Computed values

Q: What does DFT (r2SCAN) give for In-site Ru (RuIn) in c-indium oxide (most favourable atomic arrangement for each defect charge) (remark: one charge would lose its carrier to a band; not checked against measurements)?
A: The donor level (+/0) above Ev is 1.97 eV, the pressure derivative of the (+1/0) level position above the valence-band maximum is 2 meV/GPa and the pressure coefficient of EC − ε(+1/0) is 31 meV/GPa.

Q: What does r2SCAN+rVV10 give for polar o-HfO₂ co-doped on the cation sublattice with Ga (12.5%) and Ta (12.5%) (at zero stress, single quasirandom Hf₂₄Ga₄Ta₄O₆₄ supercell without domain walls, tensor axes: 1 long axis, 3 along P (P = 0 in fluorite)) (remark: not checked against measurements)?
A: The piezoelectric tensor component e31 is -3.34 C m⁻², the piezoelectric tensor component e32 is -2.02 C m⁻², the piezoelectric tensor component e15 is -0.54 C m⁻² and the piezoelectric tensor component e24 is 0.74 C m⁻².

Q: What does transition-state theory on r2SCAN+rVV10 (no better than guessing on published processes) give for the initial uptake of tricarbonyl(trimethylenemethane)ruthenium after the inhibitor trimethoxy(propyl)silane (100 Pa; a layer with a one-molecule gap in each cell wherever it stays) on bare W(110) versus amorphous SiO2 with 4.1 OH per nm² (precursor at 10 Pa) (remark: this method missed its lab check on sticking probabilities; first steps on ideal surfaces, not a film's selectivity; one patch of a glass that a learned potential made; the reference surface relaxed to a lower form; the slab has a lower form; this approach missed its lab check on selectivity)?
A: The base-10 logarithm of the uptake rate on W(110) relative to SiO₂ at 150 °C is 7.6.

Q: What does DD-r2SCAN give for Al-site Rh (RhAl) in alpha-alumina (spin magnetic moments of 2 and 1 μB in charge states +2 and +1, respectively)?
A: The double donor level (2+/+) above Ev is 1.08 eV and the double donor level (2+/+) below Ec is 9.07 eV.

Task: estimate the DFT (r2SCAN) result for an O atom (bonded to 4 Zn; 3.56 Å from the defect) at interstitial H (charge -1; as a hydroxyl; nearest metals Zn at 2.6 Å, Zn at 2.6 Å, In at 2.7 Å, Ga at 2.8 Å and Ga at 3.1 Å) in amorphous InGaZnO4 of low density (4.75 g/cm³) (remark: not checked against measurements; a learned potential made the glass; metals trap two of the electrons, and in HSE06 such forms are almost never as stable as charge +1; without the cell's charged background, about 0.2 eV higher per unit of positive charge; with the core hole its sign may differ).
Answer: O 1s binding energy shift without final-state effects, relative to the O average in the defect-free film -0.27 eV and O 1s BE shift (initial state only, same atom, defective minus pristine) -0.17 eV

Task: estimate the PBEsol on HSE06 geometries result for O-site N (NO) in wurtzite zinc oxide (charge 0, spin 1/2, about Cs symmetry, nucleus: Zn with 3 O at 1.96 to 1.98 Å and 1 N at 2.01 Å, 2.01 Å from the atom with the most spin) (remark: its structure isn't quite that of the measured centre).
Answer: ⁶⁷Zn quadrupolar coupling constant CQ -9.29 MHz and net spin within the atom's Voronoi cell 0.043 electrons

Q: What does rev-vdW-DF2//r2SCAN+rVV10 give for the etch step (*N)2(*NH)SiH + HF(g) → (*N)2(*NH)SiF + H2(g) (HF replacing H) on β-Si₃N₄(0001) with surface group densities of 6.0 nm⁻² for NH₂ and 6.0 nm⁻² for NH (in-plane cell area of 1.50 nm²) (remark: r2SCAN+rVV10 missed its lab check on barriers)?
A: The intrinsic activation barrier (referenced to the adsorbed reactants) is 1.53 eV, the saddle-point energy relative to the separated-reactant asymptote is 0.97 eV and the reverse activation energy relative to the adsorbed products is 2.53 eV.

Q: What does scalar-relativistic MP2 give for a neutral Y atom interacting with a neutral Hf atom in vacuum (lowest potential curve found, separated-atom asymptote set to zero) (remark: not checked against measurements)?
A: The interatomic potential energy U(r) at r = 0.9 Å is 350.5 eV and the interatomic potential energy U(r) at r = 1 Å is 217.8 eV.